Simulation summary

Within optB88-vdW//rev-vdW-DF2, the reaction N2H4* → 2 NH2* on Ru(10-15) precovered with 1.2 dmbd per nm² (1.69 nm² cell, dmbd: 2,3-dimethylbutadiene) (remark: not checked against measurements) is found to have a reaction energy at infinite separation of the adsorbed species of -2.59 eV.
HCOOH(a) → HCOO(a) + H(a) on Ir(211) precovered with 1.6 hexafluoroacetylacetonato ligands/nm² (1.82 nm² cell, hfac: hexafluoroacetylacetonate) was studied in rev-vdW-DF2 (remark: not checked against measurements), where its reaction energy at infinite separation of the adsorbed species equals -0.85 eV.
Within rev-vdW-DF2, the dissociation of SiOC(CH$_3$)(CHC(CH$_3$)(O))* into acac* and Si* on Rh(100) (acac: acetylacetonate) (remark: not checked against measurements) is found to have a reaction energy at infinite separation of the adsorbed species of -0.18 eV.
the reaction AlI* → Al* + I* on Al-terminated NiAl(100) was studied in rev-vdW-DF2 (remark: this method puts whole depositions too far uphill), where its reaction energy at infinite separation of the adsorbed species equals -0.48 eV.
the reaction SiH2Cl2* → SiHCl2* + H* on Si-terminated PtSi(011) (axes b < a < c) precovered with 3.8 CH3 per nm² (surface cell area 1.58 nm²) was studied in RPBE//rev-vdW-DF2 (remark: not checked against measurements), where its reaction energy at infinite separation of the adsorbed species equals -1.13 eV.
the reaction Si3H8* + Cl* → SiH3SiH2SiH2* + HCl* on Si-terminated CoSi2(111) precovered with 9.0 Cl per nm² (1.12 nm² cell) was studied in rev-vdW-DF2 (remark: not checked against measurements; the surface itself rearranges; the layer rearranges into a higher form than its reference, and a lower one may exist; may include a further rebuilding of the surface), where its reaction energy at infinite separation of the adsorbed species equals 0.59 eV.
Within rev-vdW-DF2//r²SCAN+rVV10, the etch step (*N)(*O)2Si(NH2) + HF(g) + NH3(g) → (*N)(*O)2SiF + NH3(g) + NH3(g) (HF replacing NH2, with NH3 as the proton's relay) on amorphous Si2N2O with 1.7 NH2, 3.4 OH and 3.4 NH per nm² (at the Si that starts bonded to O at 1.63, O at 1.64, N at 1.71 and N at 1.72 Å, whose 1.71 Å bond breaks, 1.18 nm² cell) (remark: not checked against measurements; its edge-sharing tetrahedra may be unusually reactive; one patch of a glass that a learned potential made; one site of one small amorphous model; the surface is metastable, as it has a lower form) is found to have a reaction energy ΔE$_r$ (free reactants → free products) of -0.84 eV, a reaction energy from separated reactants to adsorbed products of -2.11 eV and a ΔE for desorbing both volatile reaction products of 1.27 eV.
The ligand transfer F* + PCl3 → Cl* + PFCl2, which hands Cl to a top Zn atom (originally bonded to 4 F and 1 O) on (10-10) surface of fluorinated wurtzite-type ZnO, 11.9 F atoms/nm² (1.34 nm² surface cell) was studied in r²SCAN+rVV10 (remark: not checked against measurements; the product has a lower form; the surface is metastable, as it has a lower form), where its reaction energy ΔE = E(separated products) − E(separated reactants) equals -0.09 eV and its desorption energy (E$_{des}$) of the gas-phase product equals 0.75 eV.
Within r²SCAN+rVV10, the reaction TiCl4 → TiCl3* + Cl* (dissociative adsorption) on monolayer MoS2, with one top S in 16 missing (1.40 nm² surface cell) (remark: not checked against measurements; its electronic state is in doubt) is found to have a reaction energy ΔE, separated reactants → product of 0.21 eV.
Within RPBE//rev-vdW-DF2, H$_2$* → 2 H* on Al/Co-terminated CoAl(110) with 7.7 Cl atoms per nm² preadsorbed (surface cell area 0.91 nm²) (remark: not checked against measurements; it may split as it lands) is found to have a reaction energy at infinite separation of the adsorbed species of -0.71 eV.
Within rev-vdW-DF2, the F-transfer step from adsorbed SiF$_3$ to the Pt(111) surface, SiF$_3$* → SiF$_2$* + F* (remark: not checked against measurements) is found to have a reaction energy at infinite separation of the adsorbed species of 1.52 eV.
cyclo[CH$_2$CH$_2$CH$_2$CH$_2$CH$_2$](ads) → cyclo[CH$_2$CH$_2$CH$_2$CH$_2$CH](ads) + H(ads) on Si-terminated HfSi(210) (axis convention b < c < a) was studied in RPBE//rev-vdW-DF2 (remark: not checked against measurements), where its reaction energy at infinite separation of the adsorbed species equals 0.99 eV.